Relaxed structures from a DFT study of an O vacancy near the interface of amorphous SiO2 on β-Ga2O3(010)

They can include metastable forms and reference structures, such as a clean host or a free molecule. Learned potentials proposed many of the starting structures, and made any amorphous part.

A periodic cell (Ga64O176Si40), relaxed in r2SCAN:
280
Lattice="12.2476 0 0 -2.7362 11.2917 0 0 0 24.9266" pbc="T T T"
O 1.227 3.141 0.184
O 8.729 5.154 0.329
Ga 9.829 6.72 0.353
O 9.929 2.752 0.469
Ga 6.735 5.173 0.528
Ga 0.218 4.578 0.63
O 7.679 10.529 0.551
Ga 4.107 0.942 0.677
O 8.441 8.086 0.73
O 6.102 1.367 0.817
O 5.273 4.222 0.763
O 4.613 7.078 0.789
O 3.95 9.646 0.777
O 1.14 6.141 0.868
O 2.211 0.7 1.02
O 0.601 8.842 0.984
Ga 5.552 10.383 0.985
Ga -2.168 11.254 1.005
Ga 2.901 6.437 1.208
O -1.477 6.853 1.947
O -0.724 4.168 2.21
Ga 0.433 7.487 2.193
Ga 2.87 9.574 2.208
O -2.215 9.821 2.179
O -0.006 1.223 2.316
Ga 4.477 3.866 2.291
O 6.94 5.95 2.281
O 6.334 8.981 2.332
Ga 7.084 1.566 2.395
O 3.779 2.171 2.361
O 7.827 3.254 2.375
Ga 9.744 3.429 2.404
Ga 5.668 7.256 2.408
Ga 8.276 9.128 2.441
O 1.775 11.004 2.354
O 8.359 0.229 2.489
Ga 1.876 1.831 2.456
O 3.175 5.165 2.5
O 2.455 7.736 2.507
Ga 9.859 6.611 3.56
O 9.239 4.87 3.696
O 0.086 8.571 3.749
Ga -1.061 9.986 3.688
Ga 11.242 0.93 3.801
Ga 0.275 4.35 3.775
Ga 7.249 4.617 3.75
O 0.889 6.096 3.825
O 8.594 7.926 3.809
O 3.952 9.684 3.816
O 7.827 10.478 3.85
O 2.276 0.457 3.892
Ga 4.295 0.728 3.887
O 6.11 1.353 3.921
O 10.018 2.296 3.855
O 1.532 3.021 3.855
O 5.428 4.041 3.883
O 4.74 6.972 3.938
Ga 5.774 10.259 3.928
Ga 2.89 6.362 3.999
O -1.425 6.78 5.122
O 7.763 3.231 5.346
O -0.701 4.088 5.314
O 7.041 5.753 5.342
Ga 0.393 7.406 5.306
Ga 8.352 9.166 5.349
Ga 2.983 9.433 5.347
O -2.045 9.749 5.268
O 8.339 0.117 5.44
O -0.044 1.142 5.364
Ga 7.128 1.49 5.434
Ga 1.793 1.757 5.358
O 3.775 2.034 5.386
Ga 9.727 3.465 5.383
Ga 4.42 3.796 5.419
Ga 5.801 7.098 5.444
O 2.37 7.661 5.41
O 6.345 8.891 5.356
O 1.732 10.776 5.4
O 3.162 5.146 5.453
Ga 9.791 6.577 6.589
Ga 0.321 4.268 6.835
O 9.225 4.796 6.765
O 8.576 7.956 6.804
Ga -1.059 9.903 6.828
O 7.838 10.46 6.849
O 2.291 0.385 6.895
Ga 4.269 0.631 6.94
Ga 11.215 0.913 6.894
O 6.079 1.239 6.924
O 9.962 2.241 6.859
O 1.551 2.911 6.852
Ga 7.265 4.521 6.851
O 0.88 6.031 6.881
O 0.105 8.496 6.866
O 3.968 9.578 6.903
Ga 5.804 10.179 6.905
O 5.413 3.989 6.976
Ga 2.918 6.308 6.973
O 4.818 6.864 6.978
O -1.605 6.683 8.22
Ga 1.794 1.691 8.315
O 7.724 3.109 8.336
O -0.681 3.991 8.342
Ga 8.329 9.224 8.347
O 8.3 0.078 8.412
O -0.031 1.069 8.43
Ga 9.761 3.313 8.406
O 3.136 5.077 8.442
O 7.279 5.832 8.395
Ga 0.285 7.238 8.397
O 2.358 7.591 8.404
O 6.342 8.867 8.385
O -2.063 9.688 8.364
Ga 7.031 1.383 8.485
O 3.783 1.971 8.457
Ga 5.853 7.062 8.508
Ga 2.982 9.348 8.457
O 1.754 10.723 8.491
Ga 4.424 3.764 8.575
Ga 9.104 6.321 9.18
O 9.247 4.623 9.721
O 1.525 2.8 9.817
O 8.504 7.899 9.77
O 7.79 10.477 9.793
Ga 0.298 4.17 9.868
O 0.88 5.909 9.907
Ga 2.896 6.284 9.937
Ga -1.097 9.699 9.933
Ga 5.864 10.181 9.873
O 2.276 0.184 9.973
Ga 4.217 0.631 10.012
Ga 11.228 0.847 9.999
O 6.041 1.169 10.034
O 10.07 2.218 9.952
O 5.517 4.124 10.006
Ga 7.348 4.208 9.982
O 4.808 6.884 9.984
O -0.049 8.242 9.961
O 4.01 9.582 9.971
Ga 1.791 1.656 11.275
O 7.858 3.017 11.316
O 3.501 5.034 11.318
O 2.408 7.531 11.299
O 3.646 1.839 11.419
O -0.497 3.68 11.447
O 7.183 5.647 11.401
Ga 5.28 5.768 11.387
O 9.875 9.584 11.389
O 8.214 0.035 11.494
Ga 9.753 3.349 11.53
Ga 8.253 8.546 11.465
O 0.093 0.836 11.605
Ga 7.025 1.456 11.597
Ga 0.613 7.103 11.596
O 6.504 9.116 11.615
Ga 3.107 9.179 11.562
O 1.633 10.343 11.783
Ga 3.523 3.489 12.195
O 9.67 5.077 12.222
Si -2.263 10.774 12.495
O 1.74 3.12 12.62
Si 8.334 5.837 12.636
O -0.062 8.446 12.64
Si 5.638 10.108 12.614
Si 0.368 4.079 12.807
O 0.64 5.64 12.752
O 8.531 7.421 12.811
O 9.898 2.147 12.922
Si 0.542 9.887 12.942
O -0.706 11.012 12.87
O 5.939 1.451 13.019
O 4.221 9.473 12.951
O 5.037 6.29 13.145
O 4.735 3.744 13.7
O 8.995 10.443 13.69
O 6.404 10.651 13.904
O 7.826 5.196 14.03
O -0.337 3.41 14.099
Si 5.714 2.417 14.246
Si 10.552 2.532 14.325
Si 4.584 5.371 14.351
O 1.079 9.897 14.467
Si 7.782 10.877 14.71
O 3.022 5.428 14.84
O 7.07 2.919 14.911
O 10.793 1.117 15.132
O 9.608 3.472 15.242
Si 8.145 4.099 15.166
O 4.834 1.743 15.394
O 5.548 5.463 15.613
O 1.29 7.424 15.589
Si 1.269 9.049 15.829
O 7.714 9.858 15.951
Si 2.306 6.237 16.077
O 7.189 7.331 16.534
O 5.206 9.057 16.508
O 2.695 9.472 16.459
O 7.861 4.795 16.595
Si 6.639 5.838 16.749
O 3.558 6.998 16.779
Si 6.775 8.861 16.812
O 0.163 9.473 16.939
Si 4.536 1.994 16.951
O 3.026 1.467 17.099
O 1.567 5.211 17.125
Si 3.823 8.555 17.15
O 4.63 3.561 17.382
O 5.549 1.189 17.929
O 6.001 5.619 18.224
O 0.757 1.896 18.333
O 10.479 2.252 18.419
O 6.898 9.139 18.383
O 8.669 11.047 18.445
Si 2.262 1.373 18.509
O 7.927 2.078 18.535
Si -0.024 9.666 18.54
Si 5.167 4.332 18.727
Si 1.032 5.453 18.664
O -0.583 5.411 18.777
O 3.704 8.594 18.772
Si 11.657 1.282 18.928
O 1.572 6.939 18.962
O -1.177 8.63 18.97
O -0.523 11.134 18.968
Si 6.461 1.759 19.148
Si 9.2 2.739 19.275
O 1.327 9.44 19.403
Si 7.783 10.03 19.36
O 9.33 4.338 19.453
O 3.037 2.305 19.569
O 5.964 3.235 19.613
Si 2.35 8.199 19.586
O 3.981 4.807 19.703
O 1.512 4.413 19.826
Si 10.521 5.326 19.925
O 9.802 6.734 20.178
Si 10.123 8.299 20.218
O 8.722 9.058 20.208
Si 2.908 3.743 20.317
O 6.41 0.724 20.377
O 6.865 10.854 20.403
O 11.607 1.215 20.565
O 9.197 2.132 20.779
O 2.652 7.83 21.116
Si 10.126 0.881 21.218
O -1.006 4.944 21.346
O -1.409 8.769 21.593
Si 5.729 0.402 21.817
O 4.221 0.969 21.828
O 3.174 3.434 21.883
O 3.201 10.125 22.128
Si 2.851 8.602 22.516
O 10.073 0.646 22.765
Si 3.424 2.041 22.776
Si 11.106 4.292 22.8
O 6.546 1.213 22.949
O -0.2 2.986 22.882
O 1.907 1.47 23.002
O 9.54 3.852 22.964
Si -1.891 8.787 23.121
O 4.086 7.787 23.236
O 8.816 9.38 23.326
O 1.51 8.466 23.413
O 10.281 7.291 23.668
Si 0.775 2.164 23.881
O 6.391 6.331 24.039
O -0.876 9.707 23.982
O 4.078 2.254 24.207
O -0.902 5.081 24.213
Si 5.303 7.486 24.226
O 6.23 8.874 24.311
Si 7.012 1.571 24.408
O 7.496 3.142 24.375
O 1.525 10.834 24.427
O -0.154 0.942 24.517
Ga 10.2 0.982 24.503
Si 8.992 3.737 24.454
Si 0.714 9.477 24.45
Si 7.828 9.144 24.557
O 8.335 0.653 24.778

A periodic cell (Ga128O351Si80, charge +2), relaxed in HSE06:
559
Lattice="9.5114 11.2917 0 -14.9839 11.2917 0 0 0 24.9266" pbc="T T T"
O 1.216 3.111 0.174
O -1.52 14.394 0.155
O -3.518 5.146 0.327
O -6.24 16.424 0.35
Ga -2.439 6.719 0.36
O -2.314 2.744 0.464
Ga -5.526 5.133 0.507
O -4.619 10.506 0.535
O 7.637 10.503 0.54
O -5.056 14.023 0.464
Ga -8.252 16.41 0.518
Ga -5.193 18.017 0.465
Ga 0.214 4.551 0.611
Ga -2.524 15.827 0.604
O -3.814 8.078 0.733
Ga -10.88 12.205 0.669
Ga 1.384 12.194 0.673
O -7.651 7.038 0.784
O 4.612 7.042 0.784
O -8.265 9.603 0.799
O 4.012 9.619 0.813
O 3.383 12.639 0.826
O -8.88 12.651 0.813
O -9.723 15.482 0.764
O 2.541 15.469 0.793
O -6.566 19.363 0.781
O 1.145 6.103 0.882
O 0.561 8.803 0.944
O -1.608 17.379 0.923
Ga -6.685 10.382 0.968
Ga 5.594 10.39 0.989
Ga -14.407 11.222 1.023
Ga -2.147 11.246 1.004
O -12.769 11.958 1.033
O -0.501 11.962 1.041
O -2.173 20.072 0.981
Ga 2.903 6.41 1.211
Ga 0.152 17.698 1.229
O -1.482 6.821 1.945
O -4.241 18.105 2.056
O -0.711 4.141 2.21
Ga 0.43 7.469 2.157
Ga -9.356 9.54 2.214
Ga 2.917 9.549 2.224
O -2.227 9.812 2.172
O -3.463 15.426 2.202
Ga -2.323 18.742 2.213
O -4.968 21.088 2.21
O 0.01 1.18 2.34
O -5.32 5.918 2.269
O -5.907 8.947 2.348
O -2.713 12.488 2.326
Ga -10.519 15.121 2.281
Ga 1.744 15.127 2.316
O -8.057 17.194 2.284
Ga -2.484 3.394 2.4
Ga -6.589 7.229 2.395
Ga 5.668 7.221 2.397
O 6.353 8.94 2.382
Ga -3.975 9.097 2.44
O -10.461 10.956 2.364
O 1.805 10.963 2.36
Ga -7.902 12.834 2.394
Ga 4.363 12.829 2.402
O -11.207 13.423 2.373
O 1.061 13.426 2.397
O -7.148 14.52 2.401
O 5.115 14.51 2.398
Ga -5.238 14.692 2.403
O 3.18 5.143 2.506
O -9.809 7.708 2.524
O 2.451 7.719 2.496
O -6.636 11.493 2.487
O 5.638 11.494 2.513
Ga -13.098 13.072 2.473
Ga -0.835 13.081 2.476
O 0.453 16.435 2.523
Ga -6.703 20.361 2.495
Ga -2.375 6.576 3.556
Ga -4.986 4.603 3.719
O -2.999 4.837 3.707
O 0.067 8.534 3.725
Ga -1.067 9.959 3.671
Ga -5.092 17.855 3.712
Ga -3.815 21.224 3.721
Ga -0.998 0.88 3.811
Ga 0.289 4.317 3.769
O 0.903 6.06 3.839
O -3.628 7.899 3.807
O -8.285 9.64 3.824
O 3.976 9.648 3.843
O -4.415 10.449 3.849
Ga -3.737 12.192 3.789
O -4.958 13.555 3.845
Ga -2.463 15.596 3.764
Ga -7.746 15.876 3.756
O -5.743 16.115 3.762
O -2.703 19.783 3.796
O -2.2 2.262 3.853
O 1.531 2.973 3.867
O -7.497 6.939 3.941
O 4.739 6.944 3.933
Ga -6.467 10.225 3.911
Ga 5.796 10.218 3.938
O 7.837 10.431 3.897
O -12.706 11.687 3.905
O -0.439 11.709 3.905
Ga -10.679 11.966 3.888
Ga 1.58 11.985 3.882
O -8.872 12.61 3.925
O 3.397 12.608 3.934
O -1.196 14.278 3.861
O -9.566 15.29 3.872
O 2.718 15.295 3.899
O -1.851 17.339 3.877
O -6.366 19.174 3.872
Ga 2.89 6.335 3.999
Ga 0.155 17.619 4.017
O -1.411 6.733 5.121
O -0.687 4.054 5.316
O -5.185 5.707 5.347
Ga 0.398 7.39 5.266
Ga -3.883 9.128 5.337
Ga -9.252 9.38 5.346
O -2.035 9.717 5.262
O -2.771 12.397 5.35
Ga -13.188 12.994 5.347
O -3.444 15.343 5.307
O -4.188 18.011 5.317
O -4.781 20.992 5.321
O -0.033 1.085 5.379
Ga -2.498 3.411 5.372
Ga -6.429 7.058 5.435
Ga 5.782 7.051 5.443
O -9.874 7.616 5.436
O 2.364 7.636 5.413
O -5.879 8.847 5.359
O 6.364 8.835 5.407
Ga 2.998 9.4 5.361
O -10.499 10.724 5.408
O 1.758 10.751 5.406
O -6.649 11.364 5.432
Ga -7.859 12.738 5.438
Ga 4.413 12.729 5.441
Ga -0.935 13.018 5.351
O -11.223 13.265 5.386
O 1.058 13.295 5.409
O -7.231 14.481 5.374
O 5.064 14.464 5.38
Ga -5.275 14.735 5.361
Ga -10.596 15.031 5.375
Ga 1.717 15.05 5.433
O -7.981 16.983 5.372
Ga -2.356 18.631 5.354
Ga -6.617 20.378 5.396
O 3.163 5.116 5.459
O 5.621 11.353 5.468
O 0.471 16.406 5.471
Ga -2.431 6.536 6.587
Ga 0.325 4.23 6.832
Ga -4.952 4.466 6.824
O -2.992 4.744 6.804
O -3.643 7.911 6.802
O 0.095 8.45 6.848
Ga -1.047 9.881 6.812
O -4.399 10.421 6.842
O -5.024 13.505 6.834
O -1.187 14.177 6.84
Ga -2.422 15.525 6.818
Ga -1.014 0.834 6.901
O -2.231 2.195 6.86
O 1.557 2.872 6.851
O 0.905 5.979 6.904
O -8.248 9.519 6.893
O 3.965 9.554 6.931
Ga -6.42 10.136 6.88
Ga 5.819 10.113 6.918
O 7.857 10.384 6.925
O -12.682 11.614 6.92
O -0.432 11.653 6.896
Ga -10.708 11.853 6.939
Ga 1.543 11.908 6.922
Ga -3.779 12.177 6.859
O -8.906 12.471 6.936
O 3.367 12.5 6.941
O -9.619 15.171 6.937
Ga -7.772 15.754 6.873
O -5.786 16.022 6.853
O -1.817 17.271 6.914
Ga -5.183 17.781 6.851
O -6.399 19.16 6.864
O -2.614 19.738 6.925
Ga -3.788 21.134 6.869
Ga 2.915 6.268 6.982
O -7.384 6.814 6.99
O 4.78 6.857 6.973
O 2.716 15.239 6.998
Ga 0.218 17.552 6.981
O -1.583 6.612 8.223
Ga -3.896 9.174 8.323
Ga -13.176 12.966 8.282
Ga -0.95 12.971 8.29
Ga -5.273 14.63 8.337
O -3.428 15.256 8.327
O 0.014 0.983 8.443
Ga -2.446 3.292 8.373
O -0.638 3.933 8.364
O -4.92 5.767 8.439
Ga 0.307 7.201 8.358
O -9.843 7.556 8.429
O 2.345 7.566 8.418
O -5.872 8.818 8.385
O 6.346 8.803 8.431
Ga -9.201 9.301 8.449
O -2.047 9.656 8.35
O -6.681 11.318 8.396
O 5.59 11.31 8.439
O -2.755 12.308 8.383
O -7.29 14.359 8.362
O 5.044 14.357 8.358
O -4.231 17.912 8.433
Ga -2.357 18.488 8.43
Ga -6.638 20.343 8.36
O -4.791 20.907 8.416
O 3.195 5.061 8.49
Ga -6.355 7.019 8.511
Ga 5.798 7.006 8.51
Ga 2.936 9.331 8.454
O -10.448 10.655 8.501
O 1.729 10.722 8.486
Ga -7.942 12.633 8.485
Ga 4.328 12.629 8.489
O -11.229 13.185 8.481
O 1.038 13.266 8.47
Ga -10.582 14.969 8.501
O 0.458 16.353 8.468
O -8.025 16.878 8.472
Ga 1.725 15.036 8.592
Ga -3.118 6.266 9.177
O -2.936 4.569 9.807
O -3.691 7.857 9.771
Ga -6.35 10.149 9.845
O -4.439 10.424 9.777
O -1.284 14.045 9.808
Ga -2.436 15.457 9.836
O -5.744 15.86 9.751
O -6.456 19.076 9.799
O -2.16 2.063 9.867
O 1.507 2.755 9.873
Ga -4.865 4.181 9.941
Ga 0.327 4.174 9.896
O 0.931 5.889 9.919
O -0.073 8.234 9.908
Ga -1.104 9.713 9.921
Ga 5.78 10.11 9.876
O 7.825 10.34 9.95
Ga -3.734 12.085 9.931
O -4.919 13.431 9.862
Ga -7.717 15.624 9.933
O -1.788 17.163 9.925
Ga -5.288 17.645 9.922
Ga -0.964 0.724 9.987
Ga 2.893 6.265 9.991
O -7.367 6.848 10.008
O 4.761 6.959 10.011
O -8.181 9.538 9.973
O 3.918 9.614 9.985
O -12.627 11.37 9.995
O -0.469 11.472 9.982
Ga -10.693 11.781 10.042
Ga 1.461 11.952 9.985
O 3.286 12.48 10.013
O 2.826 15.421 10.031
Ga 0.209 17.549 9.961
O -2.771 19.464 10.027
Ga -3.818 20.912 9.97
O -8.903 12.369 10.059
O -9.56 15.054 10.072
Ga -13.11 12.784 11.159
O -9.799 7.535 11.306
O 2.367 7.581 11.339
Ga -0.962 12.929 11.269
O 5.112 14.268 11.291
O -7.139 14.396 11.267
Ga -5.254 14.56 11.324
O 0.808 16.326 11.337
Ga -6.847 20.059 11.319
Ga -2.546 3.082 11.386
O -0.63 3.751 11.398
O 3.619 5.151 11.447
Ga -6.902 5.709 11.386
Ga -3.943 8.55 11.444
O -2.37 9.638 11.372
O 0.88 13.174 11.398
O -3.367 15.136 11.423
O -5.059 20.875 11.434
O -4.936 5.581 11.459
Ga 0.534 7.319 11.51
O 6.274 9.078 11.517
O -6.716 11.338 11.487
O 5.434 11.36 11.491
O -11.368 13.161 11.457
O -7.932 17.014 11.49
O 0.163 0.838 11.621
Ga 5.241 6.287 11.63
Ga -9.073 9.162 11.564
Ga 3.045 9.25 11.596
O -2.703 12.156 11.584
Ga 4.208 12.737 11.602
Ga -7.878 12.775 11.573
Ga -10.628 14.805 11.612
Ga -2.078 18.432 11.63
O -5.678 9.114 11.66
O -5.255 17.314 11.733
O -10.534 10.383 11.772
O 1.628 10.467 11.806
Ga 0.733 14.794 12.217
O -2.45 4.961 12.452
O -0.136 8.671 12.548
Si -2.284 10.823 12.484
O -1.076 14.461 12.532
Si -6.66 17.504 12.533
Si -4.922 22.061 12.535
Si -6.559 10.123 12.612
Si 5.581 10.136 12.596
Si -0.81 4.699 12.738
Si -3.855 5.832 12.696
O 0.084 5.973 12.664
O -3.511 7.38 12.728
O -2.718 19.809 12.659
O -12.873 11.072 12.846
Si -2.415 15.43 12.772
O -2.119 16.979 12.763
O -6.857 19.058 12.835
O -2.393 2.11 12.914
O -7.977 9.495 12.947
O -0.743 11.178 12.863
O -9.07 12.98 12.902
O -5.167 13.672 12.921
O 4.152 9.575 12.992
Si -11.622 9.947 12.958
Si 0.512 10.052 12.953
O 3.148 12.786 13.029
O -7.116 6.242 13.136
O 4.953 6.619 13.358
O -10.127 15.221 13.53
O -3.245 10.43 13.68
O 1.92 15.035 13.729
O 6.516 10.624 13.789
O -6.627 16.588 13.847
O -5.866 21.774 13.761
O -5.825 10.709 13.894
O -0.602 3.678 13.986
O -4.335 5.248 14.098
O -3.076 14.759 14.072
Si -9.198 13.931 14.17
Si -1.77 2.552 14.318
Si 4.531 5.441 14.344
Si 2.91 13.729 14.267
Si -4.427 13.891 14.322
Si 1.851 16.676 14.351
O -11.111 9.972 14.482
O 1.011 9.97 14.481
Si -4.446 10.897 14.7
Si 7.831 10.896 14.686
O -7.789 14.432 14.694
O 2.987 5.438 14.839
O 0.292 16.796 14.801
O 4.257 14.285 14.889
O -4.155 12.442 15.033
O -1.4 1.154 15.071
Si -6.677 15.539 15.073
Si -4.154 4.108 15.23
O -2.745 3.376 15.298
O -5.301 14.779 15.339
O 2.083 13.032 15.427
O -10.036 13.274 15.353
O -6.702 5.459 15.615
O 1.279 7.471 15.556
O -9.423 16.684 15.562
O -1.427 18.766 15.56
Si -10.967 9.089 15.838
Si 1.225 9.091 15.827
O -4.535 9.888 15.941
O 7.686 9.935 15.952
Si 2.3 6.293 16.061
Si -0.418 17.58 16.059
O 2.647 9.532 16.441
O -7.936 18.7 16.409
O -5.1 7.357 16.517
O -7.05 9.114 16.486
O 5.167 9.219 16.534
O -9.557 9.517 16.488
O -7.052 16.27 16.451
O -4.418 4.822 16.639
O -8.674 7.049 16.745
O 3.572 7.083 16.699
Si -8.361 17.181 16.68
Si -5.644 5.87 16.772
Si -5.488 8.895 16.8
Si 6.73 8.934 16.79
O -12.099 9.464 16.928
O 0.121 9.465 16.946
Si -10.402 13.384 16.918
O -11.903 12.813 17.03
Si 1.811 13.279 16.993
O 1.582 5.263 17.106
Si 3.794 8.638 17.125
O 0.31 12.735 17.137
O -1.141 16.538 17.091
Si -8.417 8.598 17.151
O 1.904 14.846 17.416
O -10.353 14.924 17.41
O -9.403 12.545 17.877
O 2.847 12.483 17.942
O -6.281 5.645 18.237
O -8.924 16.93 18.176
O 0.803 1.868 18.311
O -1.723 2.157 18.404
O 6.941 9.113 18.359
O -5.373 9.157 18.365
O -1.964 13.156 18.351
O -4.484 13.449 18.402
Si -12.255 9.669 18.535
O -3.527 10.977 18.474
O 8.759 10.978 18.455
Si -0.461 12.641 18.541
Si -12.655 12.689 18.453
O -7.025 13.328 18.519
O 5.24 13.312 18.54
Si -0.057 9.645 18.552
Si -1.661 16.739 18.645
Si 1.068 5.46 18.657
O 3.679 8.631 18.741
Si -9.759 15.664 18.738
O -0.54 5.391 18.775
O -8.52 8.6 18.768
Si 2.457 15.616 18.755
O -3.271 16.681 18.753
Si -0.524 1.22 18.924
O -12.68 11.164 18.92
Si -3.299 12.511 18.94
O 1.6 6.941 18.961
O -1.21 8.608 18.968
O -0.532 11.112 18.992
O -1.116 18.216 18.959
O -3.904 19.959 19.006
Si -8.499 13.064 19.125
Si 3.77 13.041 19.157
Si -2.987 2.675 19.261
Si -5.746 13.978 19.252
O -2.852 4.273 19.407
O -10.901 9.421 19.376
O 1.298 9.421 19.402
Si -4.46 9.985 19.37
Si 7.83 9.982 19.353
O -5.597 15.576 19.391
O -11.881 13.623 19.512
Si -9.872 8.195 19.581
Si 2.352 8.212 19.58
O 0.32 13.571 19.593
O 3.31 14.535 19.598
O -8.939 14.559 19.582
O 4.062 4.825 19.749
O 1.583 4.418 19.792
O -1.177 15.69 19.791
O 1.292 16.06 19.762
Si -1.689 5.273 19.911
Si -4.425 16.572 19.886
O -5.147 17.978 20.12
O -2.424 6.668 20.169
Si -2.15 8.239 20.211
O -3.577 8.945 20.191
Si -4.85 19.542 20.23
O -6.262 20.279 20.221
Si 2.967 3.746 20.3
Si 0.191 15.009 20.336
O -5.364 10.821 20.406
O 6.911 10.828 20.371
O -8.601 12.034 20.356
O 3.689 12.022 20.394
O -0.582 1.164 20.558
O -3.358 12.46 20.572
O -5.758 13.395 20.762
O 6.529 13.389 20.773
O -9.58 7.844 21.111
O 2.688 7.85 21.099
Si -4.842 12.14 21.215
Si 7.445 12.127 21.203
O -0.982 4.879 21.332
O -3.734 16.174 21.314
O -1.448 8.729 21.58
O -4.163 19.945 21.634
Si -9.252 11.697 21.807
Si 3.012 11.691 21.831
O -10.768 12.235 21.832
O 1.501 12.246 21.844
O -11.797 14.694 21.864
O 0.424 14.697 21.904
O -9.034 10.132 22.132
O 3.231 10.126 22.146
Si -9.387 8.606 22.514
Si 2.877 8.598 22.509
O 7.37 11.873 22.745
Si -1.143 4.247 22.789
O -4.913 11.905 22.758
Si -11.566 13.309 22.768
Si 0.688 13.304 22.788
Si -3.87 15.527 22.769
O -0.234 2.921 22.894
O -8.444 12.522 22.939
O -2.955 14.202 22.85
O -2.715 3.835 22.96
O 3.819 12.512 22.962
O -13.084 12.747 22.994
O -0.824 12.721 23.005
O -5.444 15.12 22.957
Si -1.89 8.768 23.115
O -8.163 7.776 23.23
O 4.095 7.762 23.232
Si -4.61 20.021 23.167
O -3.427 9.359 23.341
O 1.532 8.449 23.395
O -10.72 8.45 23.416
O -6.15 20.609 23.369
O -1.948 7.285 23.692
O -4.651 18.565 23.806
Si 0.768 2.127 23.884
O -0.855 9.701 23.93
Si -1.969 13.415 23.861
O -5.887 6.284 24.031
O -8.601 17.57 24.04
O -3.592 20.988 23.964
O -0.892 5.046 24.188
Si 5.307 7.441 24.217
Si -6.958 7.45 24.218
O -10.92 13.51 24.202
O 1.338 13.51 24.22
O -3.6 16.312 24.163
O -6.017 8.822 24.298
O 6.241 8.814 24.305
Si 0.718 9.45 24.423
O 1.546 10.793 24.439
Si -7.977 12.87 24.401
Si 4.285 12.866 24.418
O -7.483 14.441 24.389
O 4.763 14.438 24.396
O -0.151 0.904 24.539
Si -3.245 3.735 24.456
Si -11.532 9.438 24.46
O -10.706 10.783 24.466
O -2.893 12.197 24.522
Ga -4.79 12.256 24.487
Ga 7.47 12.254 24.472
Si -5.974 15.024 24.452
Si -4.434 9.121 24.551
Si -7.164 20.398 24.577
O -6.659 11.948 24.769
O 5.612 11.956 24.782
